Calculated properties

NbI3 in P63/mcm
functional: r²SCAN+rVV10
net spin moment: 0.41 μB/atom

BaTe2S in Cmcm
functional: optB86b-vdW
net spin moment: 0.00 μB/atom

Gd2NiO4 in I4/mmm, #139
functional: DFT (PBE)
net spin moment: 0.00 μB/atom

AlCr(BO3)2 in R-3
functional: r²SCAN+U
remark: the magnetic order is undecided
net spin moment: 0.30 μB/atom

Sc2PdAl3 in P63/mmc
functional: DFT (r2SCAN)
remark: the magnetic order is undecided
net spin moment: 0.17 μB/atom

NaCaBi in F-43m
functional: HSEsol
net spin moment: 0.00 μB/atom

RbBi2F7 in C2/m, #12
functional: DFT (r2SCAN)
net spin moment: 0.00 μB/atom

Ba2Mn3CoAs4 in C2/m
functional: DFT (r2SCAN)
net spin moment: 0.00 μB/atom